Calculated properties

zincblende Si0.5Ge0.5, B-vacancy pair (B_{Si}–V_{Si}), an ordered alloy, charge 0, spin 1/2, about Cs symmetry, nucleus: Si with 4 Ge at 2.40 to 2.41 Å, 2.41 Å from the atom with the most spin, mean of 2 alike by PBEsol on HSE06 geometries (remark: the isotropic part lacks core polarization) => ²⁹Si Fermi contact term -10.5 MHz, anisotropic part b of the silicon-29 hyperfine interaction (where A∥ = a + 2b) -3.86 MHz
α-quartz SiO2, Ag interstitial, charge 0, spin 1/2, about C2 symmetry, nucleus: Si with 4 O at 1.63 to 1.71 Å and 1 Ag at 2.46 Å, 2.46 Å from the atom with the most spin by DD-PBE0 on HSE06 geometries (remark: this charge is never the stable one; the isotropic part lacks core polarization) => ²⁹Si Fermi contact term -234 MHz, anisotropic part b of the silicon-29 hyperfine interaction (where A∥ = a + 2b) -17.4 MHz
beta-Si3N4 (P63/m), Mn substituting for Si, charge +1, spin 1, about Cs symmetry, nucleus: Si with 4 N at 1.72 to 1.76 Å, 3.09 Å from the atom with the most spin, mean of 2 alike by PBEsol on HSE06 geometries (remark: the isotropic part lacks core polarization) => ²⁹Si Fermi contact term -8.98 MHz, anisotropic part b of the silicon-29 hyperfine interaction (where A∥ = a + 2b) -1.02 MHz
Si2N2O (Cmc21), F on O's site next to a vacancy of N, charge +1, spin 1/2, about C1 symmetry, nucleus: Si with 1 O at 1.60 Å and 2 N at 1.70 to 1.73 Å, 3.2 Å from the atom with the most spin by PBEsol on HSE06 geometries (remark: this charge is never the stable one; the isotropic part lacks core polarization) => ²⁹Si Fermi contact term -344 MHz, anisotropic part b of the silicon-29 hyperfine interaction (where A∥ = a + 2b) -26.2 MHz
Si-I, Ge-C pair (Ge_{Si}–C_{i}), charge -1, spin 1/2, about Cs symmetry, nucleus: Si with 1 C at 1.80 Å and 3 Si at 2.32 to 2.44 Å, 2.72 Å from the atom with the most spin by DFT-HSE06 (remark: the isotropic part lacks core polarization) => ²⁹Si Fermi contact term -48.6 MHz, anisotropic part b of the silicon-29 hyperfine interaction (where A∥ = a + 2b) -0.79 MHz
4H-SiC, Ni interstitial, 4H polytype, charge +2, spin 1, about C3v symmetry, nucleus: Si with 4 C at 1.87 to 1.91 Å, 3.97 Å from the atom with the most spin, mean of 3 alike by PBEsol on HSE06 geometries (remark: the isotropic part lacks core polarization) => ²⁹Si Fermi contact term -11.9 MHz, anisotropic part b of the silicon-29 hyperfine interaction (where A∥ = a + 2b) -3.12 MHz
tetragonal ZrSiO4 (I41/amd), Zr monovacancy, charge +1, spin 1/2, about C1 symmetry, nucleus: Si with 4 O at 1.62 to 1.63 Å, 3.47 Å from the atom with the most spin by DD-PBE0 on HSE06 geometries (remark: the state is in doubt; the isotropic part lacks core polarization) => ²⁹Si Fermi contact term 0.90 MHz, anisotropic part b of the silicon-29 hyperfine interaction (where A∥ = a + 2b) -0.38 MHz
alpha-Al2O3 (R-3c), Si-vacancy pair (Si_{Al}–V_{Al}), charge +1, spin 3/2, about C3 symmetry, nucleus: Si with 6 O at 1.77 to 1.87 Å, part of the defect, 3.8 Å from the atom with the most spin by r²SCAN on HSE06 geometries (remark: the ground state is unsure; the isotropic part lacks core polarization) => ²⁹Si Fermi contact term 1.38 MHz, anisotropic part b of the silicon-29 hyperfine interaction (where A∥ = a + 2b) -0.15 MHz